[rev-vdW-DF2] CH3/Mo(110) with 2.3 acac nm⁻² preadsorbed, 1.75 nm² cell, acac: acetylacetonate (remark: this method missed its lab check on clean surfaces; the layer has a lower arrangement that the search missed): chemisorption or physisorption energy (negative if bound) = -2.62 eV
[PBEsol on HSE06 geometries] tetragonal germanium dioxide, Cd substituting for Ge (CdGe), charge -1, spin 1/2, about D2h symmetry, nucleus: O with 2 Ge at 1.79 Å and 1 Cd at 2.11 Å, 2.11 Å from the atom with the most spin, mean of 2 alike (remark: the sign means little, as η is near 1): ¹⁷O NQCC = 6.54 MHz
[BEEF-vdW on rev-vdW-DF2 geometries] bare GaN(10-10), ordered monolayer of the sulfonic acid C4H10O3S (R-SO3H → RSO3* + H*, R = butyl, H* on a surface anion) (remark: this kind of calculation missed its lab check): most stable coverage by energy per molecule (among 2.43, 3.04 and 4.06) = 3.04 molecules/nm²
[BEEF-vdW on rev-vdW-DF2 geometries] bare monoclinic ZrO2(001), ordered monolayer of the carboxylic acid C11H5F17O2 (R-COOH → RCOO* + H*, R = 1H,1H,2H,2H-perfluorodecyl, H* on a surface anion), 3.73 molecules per nm², 1 per cell (remark: not checked against measurements; the surface may rebuild to a lower form; includes a rearrangement of the surface): reaction energy per molecule relative to the uncoated surface and gas-phase molecules (negative = favorable) = -2.49 eV
[harmonic transition-state theory on RPBE//rev-vdW-DF2] reaction cyclo[CH2CH2CHCHCH]* → CpH* + H* on Mo/Si-terminated tetragonal MoSi2(110): log10(k_f/s⁻¹) at 200 °C = 8.1, log10(k_f/s⁻¹) at 300 °C = 8.9, log10(k_f/s⁻¹) at 400 °C = 9.5, common logarithm of the rate constant of the back reaction in s⁻¹ per site, at 300 °C and unit coverages = 8.2
[PBEsol on r²SCAN geometries] monoclinic HfO2(010) film with Mo(110) top and bottom electrodes and 5.6 × 10¹⁴ cm⁻² of extra oxygen, Si on Mo's site (0.4 Å into the electrode from the electrode's outer plane; nearest its centre are Si at 0.0 Å, Mo at 2.5 Å and Mo at 2.5 Å) in a stack (remark: atoms' shifts narrowly missed their lab check; one small model of the interface; includes a wider rearrangement of the stack): change in Mo 3d binding energy on introducing the defect (initial-state model, 2-atom average at 2.5 Å from the defect centre) = -0.12 eV, defect-induced Mo 3d core-level binding energy shift (initial-state approximation, single atom at 2.6 Å from the defect centre, lower-valued of 2 groups there) = 0.03 eV, defect-induced initial-state Mo 3d binding-energy shift for one atom 2.6 Å from the defect center (higher-valued of 2 site types at that distance) = 0.11 eV, initial-state contribution to the defect-induced Mo 3d binding-energy shift of an atom 2.7 Å from the defect's center = -0.11 eV, initial-state contribution to the defect-induced O 1s binding-energy shift of an atom 2.8 Å from the defect's center = -0.35 eV, change in Mo 3d binding energy on introducing the defect (initial-state model, 2-atom average at 2.8 Å from the defect centre) = 0.05 eV
[HSE] O vacancy with 2 N in place of 2 O beside it near the interface of orthorhombic Hf0.5Zr0.5O2(100) on amorphous SiO2, depth into orthorhombic Hf0.5Zr0.5O2 from interface 1: 0.3 Å (remark: one site in one model; the defect moves or rebonds away from this site): integrated spin density in charge state +6 = 0.00 Bohr magnetons
[PBEsol on r²SCAN geometries] Ta4N5 in I4/m, #87, Bi hopping between interstitial positions (remark: not checked against measurements): true interstitial energy above the ground-state configuration on a host lattice site = 0.66 eV
[ωB97M-V//ωB97X-D3(BJ)] gaseous MoCl3F2: ground-state spin degeneracy 2S+1 = 2
[r²SCAN+rVV10] amorphous Nb2O5, reaction Nb-O + H2 → Nb-H + H-O of one molecule with one Nb-O bond, at one 3.99 Å bond picked for a low transition state, with the attacked Nb bonded to 6 O, and the leaving O to 2 Nb at angles of 55° and 167° to the bond (remark: a learned potential made the glass; other bonds change too; counted from a lower form of the glass): zero-point energy correction to the pre-reaction complex energy (relative to the free gas and the empty glass) = 0.16 eV
[r²SCAN on HSE06 geometries] monoclinic HfO2 in P21/c, W on Hf's site next to Y on Hf's site, charge 0, spin 1/2, about C1 symmetry, nucleus: O with 1 W at 2.11 Å and 3 Hf at 2.17 to 2.27 Å, 2.11 Å from the atom with the most spin: ¹⁷O NQCC = -2.24 MHz, site spin magnetisation (Voronoi-cell integration) = 0.039 electrons
[RPBE on r²SCAN+rVV10 geometries] Mo/o-Hf0.5Zr0.5O2/Mo stack in short circuit ((001)-oriented Pca2_1 film, (110)-oriented metal), single-domain ordered alloy 8 cation planes thick, atomically sharp interfaces, body-centered cubic molybdenum strained to the film, top contact with scandium replacing every outermost cation and 1/2 oxygen removed per replaced cation, polarization measured from cubic fluorite and directed away from that contact (remark: not checked against measurements): out-of-plane electric field E_z inside the film (negative if antiparallel to P) = -5.7 MV/cm
[r²SCAN] indium zinc oxide (amorphous, 1 In per 3 Zn), Zn atom (bonded to 3 O; to 4 O without the defect; 3.16 Å from the defect) at an O vacancy holding two H (charge 0; as two H on metals; the missing O was bonded to 4 Zn; nearest metals Zn at 1.7 Å, Zn at 2.0 Å, Zn at 2.5 Å, Zn at 3.1 Å and Zn at 3.4 Å) (remark: not checked against measurements; a learned potential made the glass; includes a lasting rearrangement of the glass; with the core hole its sign may differ): Zn 1s binding energy shift in the initial-state approximation, relative to the Zn mean in the pristine film = 1.02 eV, initial-state Zn 1s core-level binding energy shift relative to the same atom in the defect-free structure = 0.53 eV
[HSE] HZO (HfZrO4) in Pc, #7, F-F pair (FO–FO), polar orthorhombic phase with Hf and Zr ordered in alternate (001) planes, defect charge +1, S = 1/2, on the O site having 1 Hf + 2 Zr neighbours at a mean 2.11 Å and the O site having 2 Hf + 1 Zr neighbours at a mean 2.11 Å, roughly C1 symmetry (remark: this charge is never the stable one): total net spin on fluorine atoms = 0.04 electrons, total net spin on hafnium atoms = 0.09 electrons, total net spin on oxygen atoms = 0.26 electrons, total net spin on zirconium atoms = 0.61 electrons
[HSE06-D3(BJ)//r²SCAN+rVV10 with a ωB97M-V cluster correction] H/Ge(111) at a coverage of one H on every top-layer Ge atom, etch step (*Ge)SiH3 + H2O(g) → *GeH + SiH3(OH)(g) (H2O breaking the last Si-Ge back bond), supercell cross-section 1.25 nm² (remark: r2SCAN+rVV10 missed its lab check on barriers): reaction barrier measured from the adsorbed initial state = 1.31 eV, transition state energy E_TS referenced to the free reactants = 1.18 eV, reverse activation barrier with respect to the adsorbed final state = 1.78 eV, overall activation energy (maximum energy rise from any state to any later state, desorption included) = 1.31 eV
[HSE] •As≡Ga3 dangling bond with an added Cl, near the interface of HfO2 on GaAs(110), d = 1.1 Å from interface 2 into GaAs, lower GaAs(110)/HfO2 interface (remark: one site in one model; the passivant also bonds to other atoms): integrated spin density in charge state 0 = 0.00 Bohr magnetons, closest-neighbor bond length of the Cl atom, to As, charge state 0 = 2.351 angstrom, IAO charge of the Cl atom, charge state 0 = -0.20 e
[HSE] alpha-Al2O3 in R-3c, C on Al's site next to Ge on Al's site, charge +1, spin 1/2, about C3 symmetry, nucleus: O with 1 C at 1.39 Å and 3 Al at 1.97 to 2.16 Å, 1.39 Å from the atom with the most spin, mean of 3 alike: a_iso(¹⁷O) = -14.9 MHz, anisotropic part b of the ¹⁷O hyperfine interaction (A∥ = a_iso + 2b) = -13.7 MHz, ¹⁷O NQCC = -9.06 MHz, quadrupole asymmetry parameter = 0.24, site spin magnetisation (Voronoi-cell integration) = 0.067 electrons, N_s↑ − N_s↓ in the atom's PAW sphere = 0.002 electrons
[LDA] S-doped rutile TiO2 (1 S replacing O in 16 formula units), stress-free, space group Fmm2, the ideal rutile cell's axes a ≤ b (remark: the same calculation in r2SCAN+rVV10 missed its lab check; the rutile cell can't hold a distortion that may lower it; the cell is polar, so this may be a frozen ferroelectric's response; undoped rutile TiO2 comes out much too soft): soft-mode frequency (E ∥ a) = 39 1/cm, soft-mode frequency ω_s in the b direction = 39 1/cm, soft phonon frequency for polarization along c = 49 1/cm, soft-mode fraction of the ionic dielectric tensor component ε_ion,aa = 0.51, Δε_soft/ε_ion along b = 0.51, soft-mode fraction of the ionic dielectric constant along c = 0.66
[HSE06 on r²SCAN+rVV10 geometries] vertical stack of monolayer GaS (top) and polar monolayer CuBiP2S6 (bottom), (√3×√3)R30° on (1×1) supercells, strain on the polar layer, polarization reversed from away from GaS to toward GaS (remark: not checked against measurements): change in the conduction band discontinuity ΔE_c (GaS minus polar layer) = -0.299 eV, shift in mean atomic-site electrostatic potential of GaS with respect to that of the polar layer = 0.335 V
[r²SCAN on HSE06 geometries] beta-Ga2O3 in C2/m, Zr on Ga's site next to interstitial O, charge 0, spin 1/2, on the Ga site with 6 O at a mean 2.00 Å, about C1 symmetry (remark: this charge is never the stable one): total net spin on gallium atoms = -0.02 electrons, total net spin on oxygen atoms = 1.03 electrons, total net spin on zirconium atoms = -0.01 electrons
[rev-vdW-DF2] hydroxylated wurtzite ZnO(0001), with 5.6 bridging OH per nm², ordered monolayer of the aminosilane C16H37NSi (O-H* + R-SiMe2(NMe2) → O-SiMe2R* + HNMe2, R = dodecyl) (remark: not checked against measurements; the polar slab has an unscreened field; a small difference, which magnifies errors): energy change per molecule added on taking the packing density from 2.22 to 2.77 per nm² (negative if energy is released) = -1.9 eV
[ωB97M-V/SMD//B3LYP-D4 with no outer waters] [Mn(H3SiO4)2(H2O)4] in aqueous solution, octahedral, sextet, ligand bound by 2 O, protonated at O ×6; ligand, in any protonation state: silicate: highest occupied orbital eigenvalue ε_H = -8.648 eV, LUMO level (possibly a diffuse orbital) = 0.414 eV, continuum solvation free energy ΔG_solv = -254.1 kJ mol⁻¹, magnitude of the dipole moment = 18.65 D
[DD-PBE0 on HSE06 geometries] silicon-I, Pt-Sb pair (PtSi–SbSi), charge 0, spin 1/2, about Cs symmetry, nucleus: Sb with 3 Si at 2.52 to 2.53 Å and 1 Pt at 2.55 Å, part of the defect, 2.55 Å from the atom with the most spin (remark: the isotropic part lacks core polarization): ¹²¹Sb Fermi contact hyperfine constant = -62.7 MHz, ¹²¹Sb dipolar hyperfine coupling T (A∥ = a_iso + 2T) = -2.51 MHz
[ωB97X-D3(BJ)] the gas-phase ligand exchange Ni(acac)2 + SiH(CH3)3 → NiH(acac) + Si(CH3)3(OC(CH3)(CHC(CH3)(O))), acac: acetylacetonate: length of the silicon–hydrogen bond that reacts in the second reactant = 1.49 angstrom, Si–H Mayer bond order in the second reactant (reacting bond) = 0.94, q(Si) (Hirshfeld, second reactant) = 0.36 e
[r²SCAN] zinc blende gallium phosphide, Mg-O pair (MgGa–OP), charge -1, Cs symmetry, atom: the defect's O, with 2 Ga and 1 Mg as neighbours: largest principal self-force constant with all other atoms frozen = 13.3 eV/Å², intermediate principal value of the onsite force-constant tensor Φ_ii (all other atoms clamped) = 12.0 eV/Å², smallest eigenvalue of the on-site force-constant matrix with all other atoms held fixed = 2.84 eV/Å²
[PW6B95-D3(BJ)//ωB97X-D3(BJ)] ligand-exchange pathway from SiH(CH3)3 + SiCl(CH3)3 to SiHCl(CH3)2 + Si(CH3)4 in the gas phase (remark: not checked against measurements): singlet TS enthalpy at 298 K with respect to the isolated reactants (step 2 of 2) = 213.9 kJ mol⁻¹
[HSE] β-silicon nitride, Bi substituting for Si (BiSi), charge -2, spin 1/2, about Cs symmetry, nucleus: Si with 4 N at 1.71 to 1.74 Å, 5.66 Å from the atom with the most spin, mean of 2 alike (remark: the isotropic part lacks core polarization): ²⁹Si HFC A_xx (principal value of smallest magnitude) = -3.21 MHz, ²⁹Si principal hyperfine coupling constant (intermediate in magnitude) = -3.27 MHz, largest-magnitude principal component of A(²⁹Si) = -3.78 MHz
[RPBE//rev-vdW-DF2] CHCCCHO(ads) → CHCCCO(ads) + H(ads) on the Ir(100) surface: forward activation barrier from the adsorbed reactant = 0.38 eV
[LC-ωPBE-D3(BJ)/SMD//B3LYP-D4] reaction H2O2 + SnF3(OSi(OH)3) → SnF3(OOH) + Si(OH)4 in aqueous solution, purely implicit solvation in pure water, undissociated molecules at 1 M (remark: checked against only a few measurements): ΔG at 25 °C = 25.6 kJ mol⁻¹
[transition-state theory on PBEsol] single Co adatom on Ru(0001) with Zn in a quarter of its top layer (remark: not checked against measurements; the added element's arrangement is assumed): jump rate per path along the easiest diffusion direction at 25 °C = 0.00049 s⁻¹, jump rate per path along the easiest diffusion direction at 100 °C = 0.77 s⁻¹, jump rate per path along the easiest diffusion direction at 250 °C = 3300 s⁻¹, jump rate per path along the easiest diffusion direction at 400 °C = 350000 s⁻¹
[HSE] Zn2SnO4 in P4122, Y on Sn's site (remark: not checked against measurements): highest stable charge q = 1 e, lower limit of the stable charge states = -1 e
[GGA-PBEsol] (Mg, Zr) co-doped layered hexagonal Al0.75Sc0.25N with 2.08% Mg and 2.08% Zr on the cation sites, layers held flat, fully relaxed, single Al34Sc12ZrMgN48 SQS (remark: not checked against measurements): energy above the wurtzite phase = 66.8 meV per formula unit